Calculated properties

Compound, Method, Remark, E_seg relative to the most stable bulk Rh site (negative = bound) [eV]
La diffusion along the Σ11 (113)[1-10] symmetric tilt grain boundary in fcc Rh, RPBE, the same calculation in r2SCAN missed its lab check, -1.59